Simulation summary

According to HSE06 on r2SCAN geometries, an O atom (bonded to 1 In and 3 Zn at 1.92 to 2.27 Å) in reduced-density amorphous InGaZnO₄ (ρ = 4.75 g cm⁻³) (non-defective cell, melt-quench realization 4) (remark: such values missed their lab check; a learned potential made the glass) has a NQCC C_Q for ¹⁷O of 0.60 MHz.
According to rev-vdW-DF2//r2SCAN+rVV10, the reaction Mo(PhEt)(PhEt·H)* + H2 → Mo(PhEt·H)(H2)* + PhEt (with the co-reactant's H-H bond parted) on amorphous SiO2 with 4.1 OH per nm², carrying the product of O-H* + Mo(PhEt)2 → O-Mo(PhEt)(PhEt·H)* (slab cell with a surface area of 1.45 nm²) (remark: not checked against measurements; one patch of a glass that a learned potential made; the precursor's own reaction is doubtful; the slab has a lower form) has a net reaction energy with reactants and products at infinite separation and the surface annealed of 1.34 eV.
According to HSE06-D3(BJ)//r2SCAN+rVV10, the etch step (*Si)SiF3 + HF(g) + H2O(g) → *SiH + H2O(g) + SiF4(g) (HF breaking the last Si-Si back bond, with H2O as the proton's relay; once the site has reacted with 2 HF) on (111) surface of silicon with one H atop every top-layer Si atom (A = 1.15 nm² per surface cell) (remark: not checked against measurements; the product probably lies well above its usual form) has a ΔE (separated reactants → separated products) of -0.76 eV.
At the rev-vdW-DF2//r2SCAN+rVV10 level, the etch step *Hf + *OH + HF(g) → *Hf-F + H2O(g) (HF turning OH into H2O) on amorphous HfO2 with 6.7 OH per nm² (1.19 nm² cell) (remark: not checked against measurements; a better way to the gas may need less; one patch of a glass that a learned potential made; other bonds change too) shows a highest overall barrier between any state and a later state, with the desorption step counted of 0.83 eV.